[r2SCAN] SnCsS₃ (No. 2): formation energy = -0.9 eV per atom
[mBEEF] VK₂Br₆ (No. 225), FM ordering (remark: doubtful: it includes the strain energy of another functional's geometry): formation energy = -1.4 eV per atom
[SevenNet-l3i5 (machine-learned potential)] Tm₂O₂Se (No. 164): formation energy = -3.2 eV per atom
[vdW-DF2] Hg₄FeHf (No. 216) (remark: doubtful: it includes the strain energy of another functional's geometry): formation energy = 0.8 eV per atom